Calculated properties

r2SCAN+rVV10 gives an M-phase (P21/c) ZrO2 (111) film with 5 layers of metal ions and vacuum on both sides (HCl uptake: 3 per 49 Å² per face) (remark: not checked against measurements; sensitive to the arrangement of H; the k-mesh can miss a band edge) an electron affinity (from the bulk band edge, mean of both faces) of 4.91 eV.